Calculated properties

Task: estimate the DFT (PBE) result for O3 Si1 Zn1 [R32, rhombohedral] (remark: doubtful).
Answer: hole mass (harmonic mean over directions) 1.341 m_e